First-principles data

With TASK, we obtain for an O vacancy near the interface of HfO2/SiO2 on Si0.75Ge0.25(001) strained to Si (2.2 Å into the amorphous SiO2 from interface 1, the upper (001) face of Si0.75Ge0.25 against SiO2, at a site bonded to 2 Si) (remark: one site in one model; one charge is only metastable; not converged with the cell's size; the same calculation in HSE06 missed its lab check) a thermodynamic charge-state transition energy (+2/+1) from the valence band top of Si0.75Ge0.25 of -1.83 eV and a thermodynamic charge-state transition energy (+1/0) from the valence band top of Si0.75Ge0.25 of -0.78 eV.